Simulation summary

1. double perovskite Ca2FeOsO6 in P21/c: r2SCAN+U rms displacement of Os along the a axis at 298 K 0.052 Å, square root of the b-axis mean-square displacement of Os at 298 K 0.051 Å, r.m.s. amplitude of thermal vibration of Os along the c-axis at T = 298 K 0.051 Å, rms displacement of O along the a axis at 298 K 0.078 Å, square root of the b-axis mean-square displacement of O at 298 K 0.079 Å, r.m.s. amplitude of thermal vibration of O along the c-axis at T = 298 K 0.079 Å
2. CaRu2P2 in I4/mmm: DFT-r2SCAN r.m.s. amplitude of thermal vibration of Ca along the c-axis at T = 298 K 0.078 Å, rms thermal displacement of Ca atoms normal to the c axis at 298 K 0.093 Å, r.m.s. amplitude of thermal vibration of Ru along the c-axis at T = 298 K 0.084 Å, rms thermal displacement of Ru atoms normal to the c axis at 298 K 0.052 Å, r.m.s. amplitude of thermal vibration of P along the c-axis at T = 298 K 0.087 Å, rms thermal displacement of P atoms normal to the c axis at 298 K 0.063 Å
3. ThCr2Si2-type LaCo2P2 in I4/mmm: DFT-r2SCAN r.m.s. amplitude of thermal vibration of La along the c-axis at T = 298 K 0.083 Å, rms thermal displacement of La atoms normal to the c axis at 298 K 0.075 Å, r.m.s. amplitude of thermal vibration of Co along the c-axis at T = 298 K 0.088 Å, rms thermal displacement of Co atoms normal to the c axis at 298 K 0.066 Å, r.m.s. amplitude of thermal vibration of P along the c-axis at T = 298 K 0.081 Å, rms thermal displacement of P atoms normal to the c axis at 298 K 0.071 Å
4. CaB4O7 in Pmn21, No. 31: DFT-r2SCAN rms displacement of O along the a axis at 298 K 0.062 Å, square root of the b-axis mean-square displacement of O at 298 K 0.065 Å, r.m.s. amplitude of thermal vibration of O along the c-axis at T = 298 K 0.062 Å
5. ZnInON in Pmc21, No. 26: DFT-r2SCAN rms displacement of Zn along the a axis at 298 K 0.081 Å, square root of the b-axis mean-square displacement of Zn at 298 K 0.086 Å, r.m.s. amplitude of thermal vibration of Zn along the c-axis at T = 298 K 0.086 Å, rms displacement of In along the a axis at 298 K 0.076 Å, square root of the b-axis mean-square displacement of In at 298 K 0.083 Å, r.m.s. amplitude of thermal vibration of In along the c-axis at T = 298 K 0.082 Å
6. LiSr2ReN4 in P21/m, No. 11: DFT-r2SCAN rms displacement of Re along the a axis at 298 K 0.061 Å, square root of the b-axis mean-square displacement of Re at 298 K 0.063 Å, r.m.s. amplitude of thermal vibration of Re along the c-axis at T = 298 K 0.067 Å, rms displacement of N along the a axis at 298 K 0.088 Å, square root of the b-axis mean-square displacement of N at 298 K 0.100 Å, r.m.s. amplitude of thermal vibration of N along the c-axis at T = 298 K 0.090 Å
7. Sr3Bi2Te2S4 in R-3m, No. 166: r2SCAN+rVV10 r.m.s. amplitude of thermal vibration of S along the c-axis at T = 298 K 0.103 Å, rms thermal displacement of S atoms normal to the c axis at 298 K 0.099 Å
8. Pb8MnSi6O21 in R-3c: r2SCAN+U r.m.s. amplitude of thermal vibration of O along the c-axis at T = 298 K 0.108 Å, rms thermal displacement of O atoms normal to the c axis at 298 K 0.112 Å
9. CaMnSn in P4/nmm, No. 129: DFT-r2SCAN r.m.s. amplitude of thermal vibration of Ca along the c-axis at T = 298 K 0.107 Å, rms thermal displacement of Ca atoms normal to the c axis at 298 K 0.103 Å, r.m.s. amplitude of thermal vibration of Mn along the c-axis at T = 298 K 0.094 Å, rms thermal displacement of Mn atoms normal to the c axis at 298 K 0.105 Å, r.m.s. amplitude of thermal vibration of Sn along the c-axis at T = 298 K 0.101 Å, rms thermal displacement of Sn atoms normal to the c axis at 298 K 0.090 Å
10. Rb2WO4 in C2/m, No. 12: DFT-r2SCAN rms displacement of O along the a axis at 298 K 0.161 Å, square root of the b-axis mean-square displacement of O at 298 K 0.187 Å, r.m.s. amplitude of thermal vibration of O along the c-axis at T = 298 K 0.161 Å
11. Ca3MoN4 in Pmn21: DFT-r2SCAN rms displacement of Ca along the a axis at 298 K 0.086 Å, square root of the b-axis mean-square displacement of Ca at 298 K 0.085 Å, r.m.s. amplitude of thermal vibration of Ca along the c-axis at T = 298 K 0.094 Å, rms displacement of Mo along the a axis at 298 K 0.069 Å, square root of the b-axis mean-square displacement of Mo at 298 K 0.066 Å, r.m.s. amplitude of thermal vibration of Mo along the c-axis at T = 298 K 0.075 Å
12. orthorhombic LaScO3 in Pnma: DFT-r2SCAN rms displacement of O along the a axis at 298 K 0.085 Å, square root of the b-axis mean-square displacement of O at 298 K 0.086 Å, r.m.s. amplitude of thermal vibration of O along the c-axis at T = 298 K 0.082 Å
13. SrTi(BO3)2 in R-3: DFT-r2SCAN r.m.s. amplitude of thermal vibration of O along the c-axis at T = 298 K 0.107 Å, rms thermal displacement of O atoms normal to the c axis at 298 K 0.083 Å
14. CaCoOS in P63mc: DFT-r2SCAN r.m.s. amplitude of thermal vibration of S along the c-axis at T = 298 K 0.100 Å, rms thermal displacement of S atoms normal to the c axis at 298 K 0.086 Å
15. MgInAlTe4 in I-4: r2SCAN+rVV10 r.m.s. amplitude of thermal vibration of Te along the c-axis at T = 298 K 0.123 Å, rms thermal displacement of Te atoms normal to the c axis at 298 K 0.121 Å
16. Sr4GaRuO8 in Cmmm, No. 65: DFT-r2SCAN rms displacement of Ru along the a axis at 298 K 0.052 Å, square root of the b-axis mean-square displacement of Ru at 298 K 0.058 Å, r.m.s. amplitude of thermal vibration of Ru along the c-axis at T = 298 K 0.052 Å, rms displacement of O along the a axis at 298 K 0.091 Å, square root of the b-axis mean-square displacement of O at 298 K 0.086 Å, r.m.s. amplitude of thermal vibration of O along the c-axis at T = 298 K 0.091 Å
17. Zn2AlCr3S8 in R-3m, No. 166: DFT-r2SCAN r.m.s. amplitude of thermal vibration of Zn along the c-axis at T = 298 K 0.088 Å, rms thermal displacement of Zn atoms normal to the c axis at 298 K 0.088 Å, r.m.s. amplitude of thermal vibration of Al along the c-axis at T = 298 K 0.078 Å, rms thermal displacement of Al atoms normal to the c axis at 298 K 0.086 Å, r.m.s. amplitude of thermal vibration of Cr along the c-axis at T = 298 K 0.072 Å, rms thermal displacement of Cr atoms normal to the c axis at 298 K 0.072 Å
18. ZnAlPSe in R3m: DFT-r2SCAN r.m.s. amplitude of thermal vibration of Zn along the c-axis at T = 298 K 0.098 Å, rms thermal displacement of Zn atoms normal to the c axis at 298 K 0.110 Å, r.m.s. amplitude of thermal vibration of Al along the c-axis at T = 298 K 0.091 Å, rms thermal displacement of Al atoms normal to the c axis at 298 K 0.087 Å, r.m.s. amplitude of thermal vibration of P along the c-axis at T = 298 K 0.089 Å, rms thermal displacement of P atoms normal to the c axis at 298 K 0.082 Å
19. Ba2BiF8 in Imm2: DFT-r2SCAN rms displacement of F along the a axis at 298 K 0.133 Å, square root of the b-axis mean-square displacement of F at 298 K 0.147 Å, r.m.s. amplitude of thermal vibration of F along the c-axis at T = 298 K 0.143 Å
20. LiCu(SO4)F in C2/c, No. 15: DFT-r2SCAN rms displacement of S along the a axis at 298 K 0.083 Å, square root of the b-axis mean-square displacement of S at 298 K 0.073 Å, r.m.s. amplitude of thermal vibration of S along the c-axis at T = 298 K 0.090 Å, rms displacement of O along the a axis at 298 K 0.118 Å, square root of the b-axis mean-square displacement of O at 298 K 0.107 Å, r.m.s. amplitude of thermal vibration of O along the c-axis at T = 298 K 0.115 Å
21. CaFe3O5 in Cmcm: r2SCAN+U rms displacement of O along the a axis at 298 K 0.073 Å, square root of the b-axis mean-square displacement of O at 298 K 0.076 Å, r.m.s. amplitude of thermal vibration of O along the c-axis at T = 298 K 0.075 Å
22. MgZnPdF6 in P-31c: DFT-r2SCAN r.m.s. amplitude of thermal vibration of Mg along the c-axis at T = 298 K 0.097 Å, rms thermal displacement of Mg atoms normal to the c axis at 298 K 0.080 Å, r.m.s. amplitude of thermal vibration of Zn along the c-axis at T = 298 K 0.102 Å, rms thermal displacement of Zn atoms normal to the c axis at 298 K 0.080 Å, r.m.s. amplitude of thermal vibration of Pd along the c-axis at T = 298 K 0.074 Å, rms thermal displacement of Pd atoms normal to the c axis at 298 K 0.076 Å
23. Cu2Al3 in P-3m1, No. 164: DFT-r2SCAN r.m.s. amplitude of thermal vibration of Cu along the c-axis at T = 298 K 0.079 Å, rms thermal displacement of Cu atoms normal to the c axis at 298 K 0.088 Å, r.m.s. amplitude of thermal vibration of Al along the c-axis at T = 298 K 0.085 Å, rms thermal displacement of Al atoms normal to the c axis at 298 K 0.089 Å
24. InCrTeO6 in P-31c, No. 163: r2SCAN+U r.m.s. amplitude of thermal vibration of In along the c-axis at T = 298 K 0.059 Å, rms thermal displacement of In atoms normal to the c axis at 298 K 0.062 Å, r.m.s. amplitude of thermal vibration of Cr along the c-axis at T = 298 K 0.065 Å, rms thermal displacement of Cr atoms normal to the c axis at 298 K 0.052 Å, r.m.s. amplitude of thermal vibration of Te along the c-axis at T = 298 K 0.056 Å, rms thermal displacement of Te atoms normal to the c axis at 298 K 0.048 Å